Calculated properties

* monoclinic Ge3Se3SnTe (Pm, no. 6), (001)-plane biaxial strain: -1.6%: rVV10 mean atomic volume 26.9 Å^3/atom
* hexagonal AlInZr4 (P-6m2, no. 187): PBEsol ρ0λ within the basal plane 17.82 10⁻¹⁶ Ω m², out-of-plane (c-axis) ρλ product 7.729 10⁻¹⁶ Ω m², Poisson's ratio (Hill) 0.291, polycrystalline longitudinal sound velocity 5.169 km/s, polycrystalline shear wave velocity 2.806 km/s, θD from elastic constants 338.9 K